According to r2SCAN+rVV10, initially bare Al(110), after adsorbing 17.8 Br per nm² (0.90 nm² cell) (remark: a rebuilt layer, which a real surface needn't reach) has a mean atoms-in-molecules (AIM) charge on added Br attached to 2 Al and sitting more than 0.6 Å below the highest of them of -0.83 e and a mean Br–Al bond distance for added Br coordinated to 2 Al and lying more than 0.6 Å below at least one of them of 2.536 Å. At the RPBE + harmonic transition-state theory on rescaled rev-vdW-DF2 geometries and vibrations level, outward diffusion of B at the ferromagnetic Co(0001) surface (2.1 B atoms/nm², from its most stable site up to 2.15 Å deep to that on the surface) (remark: not checked against measurements) shows a log₁₀ k (T = 200 °C, k in s⁻¹) of -2.6, a log₁₀ k (T = 300 °C, k in s⁻¹) of 0.1 and a log₁₀ k (T = 400 °C, k in s⁻¹) of 2.0. At the r2SCAN+rVV10 level, the ligand transfer F* + Al(CH3)3 → CH3* + AlF(CH3)2, which hands CH3 to a top Hf atom (originally bonded to 6 F) on a-HfF4 (1.39 nm² cell) (remark: one site of one small amorphous model) shows a transition-state Bader charge of the reacting F atom of -0.84 e, a transition-state Bader charge of the reacting Hf atom of 2.82 e, a transition-state Bader charge of the reacting Al atom of 2.43 e and a transition-state Bader charge of the reacting C atom of -0.67 e. According to r2SCAN molecular dynamics, the recoil ejection of F from the surface of (100)-oriented TiN with 1.4 × 10¹⁴ fluorine atoms/cm² added to its bare surface (kick along the outward normal to the F atom, which has 1 F-Ti bond to the surface and is outermost, 0.71 nm² cell at 0 K, one trajectory after a recoil of 6.416 eV) (remark: the fragment may still share charge with the slab where its flight was stopped) has a force on fluorine directed back towards the surface at 6.9 fs of 2.87 eV/Å, a force on fluorine directed back towards the surface at 14.78 fs of 2.13 eV/Å, a force on fluorine directed back towards the surface at 22.28 fs of 1.47 eV/Å, a force on fluorine directed back towards the surface at 32.41 fs of 0.87 eV/Å and a force on fluorine directed back towards the surface at 43.48 fs of 0.24 eV/Å. According to RPBE on rescaled PBEsol geometries, the non-close-packed step running along [11-2] on the (111) surface of cobalt disilicide (fluorite structure, unreconstructed, terrace ending in a whole Si-Co-Si layer, one layer high, from the vicinal (153) surface with terraces 5.6 Å wide, lowest-energy edge termination in PBEsol at midway chemical potentials, whose least coordinated atom is Si with 5 neighbours, with 1 more Si atom per period than the crystal and its terraces would have) (remark: such dipoles came out smaller than the few measured ones) has a dipole moment per step-edge period μ_step (positive for a work function decrease) of 0.260 D. According to RPBE//r2SCAN+rVV10, the etch step (*O)3SiF + HF(g) → (*O)2SiF2 + *OH (HF breaking the Si-O back bond) on a-SiO2 with a free-OH surface coverage of 1.4 groups/nm² (at the Si that starts bonded to F at 1.58, O at 1.63, O at 1.63 and O at 1.65 Å, whose 1.65 Å bond breaks, 1.45 nm² cell) (remark: not checked against measurements; one patch of a glass that a learned potential made; one site of one small amorphous model; the surface is metastable, as it has a lower form) has a binding energy of the reactant to the surface (negative if bound) of -0.31 eV. According to r2SCAN+rVV10//PBE0-D3(BJ), the gas-phase reaction Sc(Me-amd)Cp2 → ScCp2 + Me-amd (Me-amd: N,N'-dimethylacetamidinate) (remark: not checked against measurements) has an enthalpy of reaction at 298 K of 424.4 kJ mol⁻¹. At the RPBE//rev-vdW-DF2 level, the reaction Sc(acac)2* → Sc(CH3C(O)CHC(CH2)O)(acac)* + H* on Al/Sc-terminated Al3Sc(111) (acac: acetylacetonate) (remark: this method puts whole depositions too far uphill) shows a reaction energy with each species adsorbed separately of -0.38 eV. At the optB88-vdW//rev-vdW-DF2 level, dissociation of adsorbed cyclo[CCCH2CH2CHCHCH2CH] into cyclo[CCCH2CH2CCHCH2CH]* and H* on Ru(0001) (remark: the same calculation in rev-vdW-DF2 missed its lab check) shows an activation barrier relative to the adsorbed reactant of 0.34 eV. According to DFT (r2SCAN), a suspended 1.32 nm diameter [110]-oriented nanowire of cubic metallic silver in Fm-3m, #225 (23 atoms per repeat) (remark: this method missed its lab check on elements' work functions) has a work function of 4.27 eV. At the rev-vdW-DF2//r2SCAN+rVV10 level, the reaction Ni* + 2 Cl* + 2 Hacac(g) → Ni(acac)2(g) + 2 HCl(g) at the added Ni atom (originally bonded to 4 Cl) on NiCl2(10-14) carrying one additional NiCl2 formula unit (1.44 nm² cell) (remark: r2SCAN+rVV10 missed its lab check on which materials etch; another spin state is close in energy; its electronic state is in doubt) shows an overall reaction energy per atom removed of 0.17 eV. At the RPBE//rev-vdW-DF2 level, the reaction SiClI* → SiCl* + I* on Ru/Si-terminated CsCl-type RuSi(110) shows an activation barrier relative to the adsorbed reactant of 0.09 eV.